compound & space group & system & method & result \\
\hline
Ti$_{3}$TaIn$_{2}$C$_{2}$(11$\bar{2}$0) surface & P3m1, trigonal & 7.8 Å film & DFT (r2SCAN) & mean nearest-neighbour distance 2.283 Å; height difference between the highest and lowest nuclei in the film 6.345 Å; shortest nearest-neighbor distance 1.996 Å \\
In4GaN5 & Imm2 & (100) surface, 5.2 Å film & DFT (LDA) & EA 4.85 eV \\